Calculated properties

Ta8MoGa2Sn (space group C2/c), (102) surface by r2SCAN => electron work function 3.98 eV
Zn₂Be₅Cu₂Ni₅ (space group P4/mmm) by isotropic Eliashberg theory in r2SCAN => isotropic Eliashberg T_c (r2SCAN) 0.0 K
Ga₄Tl₂Te₉ (space group P4/m), temperature: 300 by Boltzmann equation in PET-MAD, on a structure that the potential relaxed and DFT didn't => coherence fraction κ_C/κ_L at 300 K (MLIP, BTE) 28.52 %, τ_4ph⁻¹/τ_tot⁻¹ for heat-carrying phonons at T = 300 K (machine-learned potential, Boltzmann equation) 18.6 %, cutoff MFP giving half of the total lattice thermal conductivity at 300 K by the BTE with a machine-learned force field 2.6 nm, lattice thermal conductivity κ_a at 300 K (Boltzmann transport, ML potential) 0.26 W/(m K), BTE-calculated LTC along the b axis at 300 K using a machine-learning force field (MLFF) 0.26 W/(m K), c-axis lattice thermal conductivity at 300 K from the Boltzmann transport equation with a machine-learned potential 0.58 W/(m K)
Zr₄Hf₁₁C₈ (space group P3m1) by r2SCAN (remark: the magnetic order is undecided) => maximum atomic magnetic moment μ_max 0.06 μ_B, μ_0M 0.01 T, unsigned degree of spin polarisation at E_F 13 %
SiPF7 (space group P213), element: P by BSE on r2SCAN => redshift of the first phosphorus K-edge peak from the conduction band onset by the Bethe-Salpeter equation 7.0 eV, linear dichroism in P K-edge XAS 0.00 Mb
K4Sr12Sn7Bi12 (space group P-43n), temperature: 300 by Boltzmann equation in PET-MAD, on a structure that the potential relaxed and DFT didn't => coherence fraction κ_C/κ_L at 300 K (MLIP, BTE) 53.76 %, τ_4ph⁻¹/τ_tot⁻¹ for heat-carrying phonons at T = 300 K (machine-learned potential, Boltzmann equation) 10.0 %, cutoff MFP giving half of the total lattice thermal conductivity at 300 K by the BTE with a machine-learned force field 15.4 nm, lattice thermal conductivity κ_a at 300 K (Boltzmann transport, ML potential) 0.23 W/(m K), BTE-calculated LTC along the b axis at 300 K using a machine-learning force field (MLFF) 0.23 W/(m K), c-axis lattice thermal conductivity at 300 K from the Boltzmann transport equation with a machine-learned potential 0.23 W/(m K)
TiLi₂S₃ (space group P-1) by r2SCAN => ΔE_f -1.55 eV atom⁻¹
Al₂KCsO₄ (space group Pbca) by HSE06 => theoretical bandgap energy 5.93 eV
BeMoSi (space group Fdd2), (113) facet by PBEsol => γ_surf 2.35 J/m2
Mo₂Ga₃S₇ (space group P-6) by r2SCAN+rVV10 => net magnetic moment μ 0.00 μB per atom
Zn₃CdMg₂Sr₃Sb₆ (space group Cm) by r2SCAN => modulus of rigidity (G) 26 GPa, Young's modulus 64 GPa
Be₆Cu₇ (space group R-3m) by r2SCAN, harmonic => lowest zone-center optical phonon frequency from r2SCAN (imaginary modes shown as negative) 78 cm⁻¹, highest Γ-point phonon frequency without LO-TO splitting (r2SCAN) 765 cm⁻¹, r2SCAN frequency of the softest cell-doubling mode (imaginary shown as negative) 56 cm⁻¹, softest unstable phonon frequency calculated with the r2SCAN functional (negative, or 0 if there is none) 0 cm⁻¹, max. phonon freq. (r2SCAN) 771 cm⁻¹, mean phonon wavenumber at the r²SCAN level 314 cm⁻¹
β-brass (ZnCu) (space group Pm-3m) by r2SCAN, quasi-harmonic to first order => r²SCAN orientation-averaged coefficient of linear thermal expansion at 300 K 18.7 ×10⁻⁶ K⁻¹, mode-averaged Grüneisen parameter at 300 K calculated with the r²SCAN functional 2.31, (∂P/∂T)_V at 300 K (r2SCAN) 7.35 MPa/K
Nb₂Zr (space group Fd-3m) by r2SCAN+D4 (remark: the magnetic order is undecided) => net magnetic moment μ 0.13 μB per atom
orthorhombic perovskite strontium tin oxide (space group Pnma), wavelength: 248, thickness: 2000, diameter: 50, bias: 3, gap: HSE06, bands: semilocal by a photodiode's simulation (drift-diffusion, with HSE06's gap and AMSET on r2SCAN's bands) => photodiode cut-off frequency 4.46 GHz, quantum efficiency under 248 nm illumination 100 %, bandwidth-efficiency product 4.46 GHz, saturation photocurrent per unit area 400.1 A/cm²
NaHgAsS4 (space group I-4), (211) surface by r2SCAN+rVV10 (remark: perhaps lowered by a distortion) => γ_surf 0.37 J/m2